Simulation summary

Q: What does r2SCAN+rVV10 give for the (40-3) surface of Nb2PdTe6 [C2/m]?
A: The work function φ is 5.0 eV.

Q: What does r2SCAN meta-GGA give for PdScHo(101) [#62]?
A: The work function φ is 3.2 eV.

Task: estimate the r2SCAN meta-GGA result for tetragonal MoB(114).
Answer: work function φ 4.5 eV

Q: What does r2SCAN+rVV10 give for the (211) surface of Ca2AlGeO6 [Fm-3m]?
A: The work function φ is 7.2 eV.